DFT results

## InGaZnO₄ (amorphous, quench rate = 270 K/ps), O atom (bonded to 1 In and 2 Zn; 3.85 Å from the defect) at interstitial H (charge -1; as H on metal; nearest metals Zn at 1.6 Å, Ga at 2.4 Å, Ga at 2.6 Å, Zn at 3.3 Å and Zn at 3.4 Å)
r²SCAN results
remark: not checked against measurements; a learned potential made the glass; usually not the lowest form at this charge; includes a lasting rearrangement of the glass; without the cell's charged background, about 0.2 eV higher per unit of positive charge; with the core hole its sign may differ
initial-state O 1s binding-energy shift (relative to its element's mean in the defect-free film): -0.84 eV
initial-state O 1s binding-energy shift (relative to the same atom without the defect): 0.07 eV